Simulation summary

| compound | system | theory | remark | ¹⁷O quadrupole coupling C_Q (eQV_zz/h) [MHz] |
|---|---|---|---|---|
| non-crystalline In–Ga–Zn oxide with [In]:[Ga]:[Zn] = 3:1:2 | O atom (bonded to 2 In and 2 Zn; 3.44 Å from the defect) at interstitial H (charge -1; as H on metal; nearest metals In at 1.8 Å, Ga at 2.2 Å, Zn at 2.3 Å, In at 3.1 Å and In at 3.3 Å) | HSE06 on r²SCAN geometries | such values missed their lab check; a learned potential made the glass; usually not the lowest form at this charge; the sign means little, as η is near 1 | 2.49 |